First-principles data

formula; system; functional; remark; EB(Co 2p3/2) (EF = 0, calibrated to one experimental line) [eV]
pristine Co(0001); "surface Co atom (bonded to 9 Co, and to Cl and W of the adsorbate; 0.1 Å above the adsorbate-free surface's top heavy atom; one of 4 alike) beside reacted WCl6 (split into Cl4W (on Co) and 2 × Cl (on Co)), at a coverage of 1.19/nm²"; r2SCAN ΔSCF on r2SCAN+rVV10 geometries; "its lab check passed, but had no case like this; its calibration, in a metal, may not carry over; other products may be lower; about the mean of a spin-split line"; 778.23